{"compound": "ScInN2", "space_group": "P4/mmm", "method": "WC", "volume [Å³/atom]": 12.0}
{"compound": "Cd₅Se₂Te₃", "space_group": "#119", "method": "bond-order (force field)", "volume [Å³/atom]": 31.3}